First-principles data

Task: estimate the PET-OMAD-S (machine-learned potential) result for monoclinic Y6ScGaN8 (C2/m, No. 12).
Answer: B_0 168 GPa

Task: estimate the PET-MAD-S 1.6 (machine-learned potential) result for hexagonal Ca2Y2CBi2 (P-6m2, No. 187).
Answer: B_0 48 GPa